{"formula": "clean Si(001)-(2×1)", "case": "reaction PH3(g) → PH2* + H* (dissociative adsorption) at neighbouring atoms of two dimers in one row (bare Si and bare Si), 2.36 nm² cell", "xc": "r2SCAN+rVV10", "remark": "the path was followed in a higher electronic state", "length of the new P-Si bond in the product [Å]": 2.27, "length of the new H-Si bond in the product [Å]": 1.49}
{"formula": "stepped (0001) surface of 4H-SiC (bilayer step height), all other surface sites capped by H", "case": "reaction PH3(g) → PH2* + H* (dissociative adsorption; PH2 goes to the Si atom and H to the C atom) at an atom of a step's edge and the lower terrace's nearest (bare C and bare Si), 2.62 nm² cell", "xc": "r2SCAN+rVV10", "length of the new P-Si bond in the product [Å]": 2.31, "length of the new H-C bond in the product [Å]": 1.10}